First-principles data

| crystal | case | functional | remark | bond dissociation energy at 0 K [eV] |
|---|---|---|---|---|
| the gas-phase dissociation Mo(NtBu)2(NH2)2 → Mo(NtBu)2(NH2) + NH2 | - | r²SCAN-D4//ωB97X-D3(BJ) | not checked against measurements | 3.54 |
| gas-phase dissociation TiCp(NH2)3 → TiCp(NH2)2 + NH2 | - | ωB97M-V//ωB97X-D3(BJ) | not checked against measurements | 3.01 |
| the gas-phase dissociation MgCp(NHMe) → Mg(NHMe) + Cp | - | ωB97M-V//ωB97X-D3(BJ) | not checked against measurements | 3.63 |
| Cl atom loss from gaseous AlClBr to form AlBr | - | B2GP-PLYP-D3(BJ)//ωB97X-D3(BJ) | not checked against measurements | 3.01 |
| Pt(CO)2(PH3) → Pt(CO)(PH3) + CO (gas phase) | - | r²SCAN-D4//ωB97X-D3(BJ) | not checked against measurements | 1.31 |
| the gas-phase dissociation EtNH2 → CH3CHNH2 + H | parent molecule: ethylamine | PBE0-D3(BJ)//ωB97X-D3(BJ) | not checked against measurements | 3.68 |
| gas-phase dissociation GeH3Ph → GeH2Ph + H | - | CCSD(T)//ωB97X-D3(BJ) | not checked against measurements | 3.54 |
| gas-phase dissociation SiMe2(iPr) → SiMe(iPr) + CH3 | - | CCSD(T)//ωB97X-D3(BJ) | not checked against measurements | 2.67 |
| H atom loss from gaseous SbHF to form SbF | - | B2GP-PLYP-D3(BJ)//ωB97X-D3(BJ) | not checked against measurements | 2.47 |
| the gas-phase dissociation Hf(NMe2)3(OiPr) → Hf(NMe2)2(OiPr) + NMe2 | - | r²SCAN-D4//ωB97X-D3(BJ) | not checked against measurements | 3.82 |
| O atom loss from gaseous SiOI2 to form SiI2 | - | PBE0-D3(BJ)//ωB97X-D3(BJ) | not checked against measurements | 5.36 |
| gas-phase dissociation PH(tBu) → PH + tBu | - | ωB97M-V//ωB97X-D3(BJ) | not checked against measurements | 2.61 |
| the gas-phase dissociation WOCl4(PMe3) → WOCl4 + PMe3 | - | ωB97M-V//ωB97X-D3(BJ) | not checked against measurements | 1.06 |
| gas-phase dissociation SnMeCl3 → SnCl3 + CH3 | - | r²SCAN-D4//ωB97X-D3(BJ) | not checked against measurements | 2.60 |
| the gas-phase dissociation Sc(OH)3 → Sc(OH)2 + OH | - | r²SCAN-D4//ωB97X-D3(BJ) | not checked against measurements | 5.33 |
| gas-phase dissociation MeOCH2CH2OMe → CH3OCHCH2OCH3 + H | parent molecule: 1,2-dimethoxyethane | ωB97M-V//ωB97X-D3(BJ) | not checked against measurements | 3.97 |